Calculated properties

EuH<sub>2</sub>(001) slab in Pnma, orthorhombic, slab thickness = 10.4 Å by DFT-HSE06 → maximum local spin moment 6.713 μ_B
Na<sub>3</sub>CrO<sub>4</sub>, (100)-oriented film, thickness ≈ 10 Å, indices referred to the ordered cell by DFT-HSE06 → maximum local spin moment 0.898 μ_B
AuCoF<sub>6</sub>, two-dimensional crystal by vdW-DF-cx → maximum local spin moment 2.929 μ_B
NaCuF<sub>3</sub>(100) slab in Pnma, orthorhombic, slab thickness = 11.1 Å by DFT-PBEsol (remark: doubtful: two programs disagree under PBEsol) → maximum local spin moment 0.695 μ_B
A15 Nb3Sn in Pm-3n, Fe substituting for Sn, 1 in 8 by DFT-HSE06 (remark: doubtful) → maximum local spin moment 3.280 μ_B
MnFeGa(110) slab in I4mm, tetragonal, slab thickness = 5.5 Å by DFT-PBEsol (remark: doubtful: the cells may be in different spin or electronic states, so their differences needn't come from the stated change) → maximum local spin moment 2.364 μ_B
NpB<sub>6</sub> in P4/mmm, tetragonal by PBEsol+SOC → maximum local spin moment 3.357 μ_B, max. abs. orbital moment on a single atom 2.842 μ_B
Ag<sub>2</sub>Te<sub>3</sub>Mo<sub>3</sub>O<sub>16</sub> in C2, monoclinic, neutral O vacancy (V<sub>O</sub>) (site 6 of 8), 24 atoms per supercell by DFT-r2SCAN (remark: doubtful: differences from other cells or methods may come from unequal k-meshes, smearings or other settings) → maximum local spin moment 0.517 μ_B
Li<sub>2</sub>MnBr<sub>5</sub> in Cm, monoclinic by mBEEF → maximum local spin moment 3.913 μ_B
Mg<sub>2</sub>NiO<sub>3</sub>(11-20) slab in P-3m1, trigonal, slab thickness = 8.9 Å by DFT-PBEsol → maximum local spin moment 1.545 μ_B
CrAsTe in P2<sub>1</sub>3, cubic by DFT-r2SCAN → maximum local spin moment 3.129 μ_B
Ta2VO6 in P42/mnm by mBEEF (remark: not the ground state) → maximum local spin moment 2.503 μ_B